First-principles data

Compound & Symmetry & Method & Result \\
\hline
CdPbCaO$_{2}$Cl$_{2}$ & #8 & SevenNet-l3i5 (machine-learned potential) & lowest optical phonon at the zone centre (negative if imaginary) 50.87 cm⁻¹ \\
Ru5Ge & P2/m & r²SCAN & volume 13.8 Å³ per atom \\